crystal	symmetry	method	remark	result
AlTeBr₃Cl₄	No. 146	r2SCAN+D4	-	calculated band gap 3.2 eV
LaNb6S8	P-3	r2SCAN+rVV10, from the Fermi surface	-	mean plasma frequency 2.63 eV
Nb2Be3	Fdd2	r²SCAN	-	volume 12 Å³ per atom
intermetallic ScTiIr	No. 62	PBE	-	density 8.59 g/cm³; energy above competing phases -35 meV/atom; cohesive energy 6.36 eV/atom; states at Fermi level 1.00 per eV per atom
LiAl(CN₂)₂	No. 12	HSE06	-	calculated band gap 4.6 eV
RbRh₂P₂ (rubidium rhodium phosphide)	No. 139	r²SCAN	-	phonon-limited resistivity at 300 K along the best direction in r2SCAN 13.85 μΩ cm
Al₂TeS₄	No. 136	r²SCAN	-	electronic permittivity 6.45
Ta₂Fe₄ZnGe (tantalum iron zinc germanide)	No. 123	r2SCAN+rVV10	-	net magnetic moment 0.0 μB per atom
Nd₂MgTi₄O₁₂ (neodymium magnesium titanium oxide)	No. 6	r²SCAN	without LO-TO splitting	highest zone-center phonon frequency 829 cm⁻¹
Cs₂PdSe₂ (cesium palladium selenide)	No. 72	r2SCAN+rVV10	-	formation energy -0.9 eV per atom
ThIr₃B₂ (thorium iridium boride)	No. 191	r²SCAN	-	net magnetic moment 0.0 μB per atom
intermetallic Zr₃TcOs₂	No. 164	PBEsol with the coupling to phonons	-	Sommerfeld coefficient γ 5.23 mJ/(mol K²)